Computed values

GGA-PBE run on Al2Cu (P-3m1), (0001) biaxial strain ε = +2% (a {111} plane of the underlying cubic structure) finished: electronic DOS in a window of about ±0.4 eV centered on the Fermi energy = 0.297 states/eV per atom
GGA-PBEsol run on PtNiGeSi (P4mm) finished: volume per atom = 13.6 Å^3/atom
HSE06@PBE run on Mg2PCl (P-6m2), (11-20) face, d_slab = 9.0 Å finished: VBM depth below vacuum = 5.54 eV
GGA-PBEsol run on MgZnO2 (Cm) finished: cell parameter a = 11.71 Å, unit cell dimension b = 3.270 Å, length of lattice vector c = 5.613 Å, calculated density = 4.262 g/cm³, avg. NN distance r_NN = 1.968 Å, β (conventional cell) = 118.1 °
GGA-PBE run on SrPdPtAs2 (P4/nmm), (110) face, d_slab = 8.9 Å finished: WF = 3.89 eV
GGA-PBEsol run on ordered Si1.5Ge0.5C (P21), As(Ge), 1-in-4 replacement finished: energy of substitution = 0.21 eV
GGA-PBEsol run on B2 IrAl (Pm-3m), (110) surface, 8.5 Å film finished: γ_surf = 2.17 J/m²
HSE06@PBE run on Ga2AlP3 (I-4m2), (100) surface, 3.9 Å film finished: conduction band minimum below the vacuum level = 3.41 eV
MACE-MPA-0 (machine-learned potential) run on SrTiGeO5 (P21/c), neutral O vacancy (site 4 of 5), 32-atom cell, from the pure elements finished: formation enthalpy = 4.73 eV
WC run on antimony, (0001) thin film, around 7 Å in thickness finished: WF = 4.36 eV
vdW-DF-C09 run on HfGeZr2O8 (P-42m) (remark: doubtful: it includes the strain energy of another functional's geometry) finished: ΔE_mix vs. Pban HfZrO4 and Pban GeZrO4 = -39.58 meV atom⁻¹
GGA-PBEsol run on VPd3Ni2Si3 (Amm2) finished: formation energy from the elements = -0.51 eV per atom